r²SCAN+U run on rhombohedral Ti₂NiMgO₆ in R3 finished: bulk modulus = 190 GPa